Computed values

We ran r2SCAN+rVV10 on In2SBr in C2/m and found that its formation energy per atom is -0.68 eV per atom. When monoclinic Cs2 K1 O7 Rb1 V2 in C2/m is calculated with DFT-r2SCAN, the cell volume per atom is 20.0 Å3/atom. We ran DFT-r2SCAN on rhombohedral Sc-Hf-Co compound Sc₂HfCo₉ in R-3m and found that its μ_Sc is -0.39 μ_B and its μ_Hf is -0.35 μ_B. We ran DFT-r2SCAN on trigonal K1 La9 O26 Si6 in P3 and found that its mean atoms-in-molecules (AIM) charge on K is 0.84 e, its mean atoms-in-molecules (AIM) charge on La is 2.23 e, its mean atoms-in-molecules (AIM) charge on Si is 3.30 e and its mean atoms-in-molecules (AIM) charge on O is -1.56 e. When AuCrSnS3 in Cmcm is calculated with DFT-r2SCAN, the cell volume per atom is 20.8 Å3/atom. We ran DFT-r2SCAN on rhombohedral ordered W₀.₂₅Mo₀.₇₅Fe₂ in R3m and found that its worst-axis ρ_0λ is 10.7 ×10⁻¹⁶ Ω m² and its degree of transport spin polarisation is 11 %. When orthorhombic K₇NbAs₄ (potassium niobium arsenide) in Pmn2₁ is calculated with r2SCAN+rVV10, the elastic stiffness constant C44 is 13.8 GPa, the elastic stiffness constant C55 is 12.5 GPa and the elastic stiffness constant C66 is 1.1 GPa. When triclinic WTc₂Se₄ (tungsten technetium selenide) in P1 is calculated with DFT-r2SCAN, the mean atoms-in-molecules (AIM) charge on W is 1.11 e, the mean atoms-in-molecules (AIM) charge on Tc is 0.57 e and the mean atoms-in-molecules (AIM) charge on Se is -0.57 e. We ran DFT-r2SCAN on orthorhombic Ba-Mg-In compound BaMg₆In₆ in Immm and found that its formation energy per atom is -0.24 eV per atom. When cubic Cs₂KIrF₆ (cesium potassium iridium fluoride) in Fm-3m is calculated with r2SCAN shifted to the HSE06 gap + SOC, the static refractive index n(0) is 1.56, the ε_inf is 2.43, the real part of the complex refractive index at 589 nm is 1.57, the ν_d is 78, the photon energy at which the direct absorption coefficient reaches 1 μm⁻¹ is 7.36 eV and the calculated absorption edge offset above E_g is 2.98 eV. When monoclinic Zn₂CrWO₆ (zinc chromium tungsten oxide) in P2₁/c is calculated with r2SCAN+U, the elastic shear modulus is 98.3 GPa, the elastic modulus (E) is 256 GPa, the Poisson's ratio (μ) is 0.30, the ρ is 7.57 g/cm^3, the K is 217 GPa and the universal elastic anisotropy (A_U) is 0.18. We ran r2SCAN+rVV10 on orthorhombic Mg-Bi compound MgBi₃ in Imm2 and found that its wavelength of the dip in reflectivity is 690 nm and its minimum reflectance of the dip is 68 %. When monoclinic Na₅SnP₃ (sodium tin phosphide) in P2₁/c is calculated with DFT-r2SCAN, the formation energy per atom is -0.50 eV per atom. We ran DFT-r2SCAN on orthorhombic Sr-Ca-Rh compound SrCaRh in Pmma and found that its formation energy per atom is -0.24 eV per atom. When monoclinic Ca₂LaMoO₆ (calcium lanthanum molybdenum oxide) in P2₁/c is calculated with r2SCAN+U, the Pugh ratio (K/G) is 2.37, the speed of longitudinal sound waves is 6.50 km/s, the transverse sound velocity is 3.38 km/s, the mean sound speed is 3.78 km/s, the Θ_D is 470 K and the minimum lattice contribution to the thermal conductivity is 1.3 W/m-K. When monoclinic Tl₂PdF₈ (thallium palladium fluoride) in C2/m is calculated with DFT-r2SCAN, the average volume of thallium atoms by Bader partitioning is 14.7 Å3, the average volume of palladium atoms by Bader partitioning is 14.5 Å3 and the average volume of fluorine atoms by Bader partitioning is 14.1 Å3.